Calculated properties

crystal  space group  case  method  remark  result
epitaxial Al0.25Ga0.75N on GaN(0001) with no misfit strain relaxation  -  N atom (bonded to 4 Ga at 1.91 to 1.97 Å; 2.6 Å from the defect's centre; 1.6 Å into the GaN from the interface at the Ga face (0001) of GaN) at an N vacancy with added F (charge 0; 2.2 Å into the GaN from the interface at the Ga face (0001) of GaN) in a stack  r²SCAN ΔSCF on HSE06 geometries  atoms' shifts narrowly missed their lab check; one small model of the interface; the alloy is an ordered stand-in  N 1s XPS peak shift towards higher binding energy from the mean peak position inside defect-free GaN 0.05 eV
one H atom filling a monovacancy 2.2 Å beneath the Nb(110) surface  -  H displaced to one side of the vacant site, energy includes forming the vacancy  rev-vdW-DF2  metastable, as a structure with a displaced host atom lies over 1 eV lower  vertical offset of H above the highest atoms of the clean substrate -3.34 Å; Δr(H) relative to the lattice site 1.42 Å; d_min(H–Nb) 1.95 Å; H Bader charge -0.53 e; maximum host-atom displacement 0.31 Å
amorphous Ga-Zn oxide (Ga:Zn = 2:1)  -  H atom (neighbours Zn at 1.63 Å (which has 3 O), Ga at 1.87 Å (4 O); nearest O at 2.45 and 2.45 Å) at interstitial H (charge -1; as H on metal; nearest metals Zn at 1.6 Å, Ga at 1.9 Å, Ga at 2.9 Å, Ga at 2.9 Å and Ga at 3.0 Å)  DFT-r2SCAN  such values missed their lab check, which had only other elements; a learned potential made the glass; usually not the lowest form at this charge; the sign means little, as η is near 1  ²H quadrupole coupling constant C_Q 0.043 MHz; quadrupolar asymmetry parameter ηQ 0.89
Hf(OH)3-NH2(aq)  -  starting species, no attack yet on the dash-marked bond  ωB97M-V/SMD//B3LYP-D4  -  Wiberg bond index (WBI) for the Hf-N bond to the departing group 0.94; IAO partial charge of the central Hf 1.83 e; leaving N atom charge (IAO) -1.02 e; HOMO level -9.414 eV; LUMO level (possibly a diffuse orbital) 0.663 eV
tausonite (TiSrO3)  -  vanadium-on-Ti substitution  DFT-r2SCAN  -  local magnetic moment on the V atom in charge state -2, within its PAW sphere 1.94 Bohr magnetons
beta-Ga2O3  C2/m, monoclinic  S_O, charge +1, spin 1/2, on the O site with 3 Ga at a mean 1.91 Å, about C1 symmetry, nucleus: Ga with 6 O at 1.92 to 2.06 Å, 3.25 Å from the atom with the most spin  PBEsol on HSE06 geometries  this charge is never the stable one; the isotropic part lacks core polarization  isotropic hf interaction constant a of ⁶⁹Ga -23.6 MHz; axial hyperfine coupling constant b of ⁶⁹Ga (with A∥ = a + 2b) -0.26 MHz
amorphous In-Ga-Zn-O (In:Ga:Zn = 2:1:3)  -  Zn atom (bonded to 4 O; 2.33 Å from the defect) at interstitial H (charge -1; as a hydroxyl; nearest metals Zn at 2.1 Å, Zn at 2.3 Å, Zn at 2.4 Å, In at 2.5 Å and In at 2.7 Å)  DFT-r2SCAN  such values missed their lab check; a learned potential made the glass; the structure isn't a minimum in HSE06; metals trap two of the electrons, and in HSE06 such forms are almost never as stable as charge +1; includes a lasting rearrangement of the glass  ⁶⁷Zn quadrupolar coupling constant C_Q 28.0 MHz; quadrupolar asymmetry parameter ηQ 0.42
Al3InAs4  P-43m, cubic  Ni_In, alloy with ordered site occupancies, growth conditions best suited to forming the defect, μ_Ni − μ_Ni(elemental) = -0.36 eV, μ_In − μ_In(elemental) = -0.55 eV  r²SCAN with HSE06 band edges  not converged with the cell's size; not checked against measurements  E_form at the VBM (q = +1) 1.73 eV
MoCl5 adsorbed on 4H-SiC(0001), with one H on each top Si atom  -  coverage 1.02 per nm², intact  r²SCAN+rVV10  the gap nearly closes, so it's sensitive to the cell and method  minimum non-bonding separation of adsorbate Cl from surface H 2.94 Å; largest change in Mo-Cl bond length on adsorption 0.004 Å
oxidation of the Si-C linkage of Si(OH)2F-CH2SiH3 (a SiC or SiCO cluster model) by H2O2 in aqueous solution  -  explicit solvation by 3 extra waters, 1 molar etchant, oxidation in more than one elementary step  ωB97M-V/SMD//B3LYP-D4  this method missed its lab check  ΔGRC relative to isolated reactants (T = 25 °C) 22.5 kJ/mol; relative Gibbs energy of the intermediate adduct (25 °C, separated reactants taken as zero) 68.0 kJ/mol; G(product complex) − G(separated reactants) at 25 °C -292.5 kJ/mol
CH3CHOH adsorbed on Rh(111) precovered with 1.9 (MeCp) per nm²  -  1.57 nm² cell  RPBE//rev-vdW-DF2  the same calculation in rev-vdW-DF2 missed its lab check on clean surfaces  ΔE_form with CH4, H2O and H2 gases as the energy reference 2.76 eV
a-InGaO (In:Ga = 1:1)  -  O atom (bonded to 2 In and 1 Ga; 3.17 Å from the defect) at interstitial H (charge -1; as a hydroxyl; nearest metals Ga at 2.3 Å, Ga at 2.5 Å, In at 2.5 Å, In at 3.2 Å and In at 3.2 Å)  DFT-r2SCAN  such values missed their lab check; a learned potential made the glass; metals trap two of the electrons, and in HSE06 such forms are almost never as stable as charge +1; includes a lasting rearrangement of the glass  electric quadrupole coupling constant C_Q of the O-17 nucleus 5.50 MHz; quadrupolar asymmetry parameter ηQ 0.35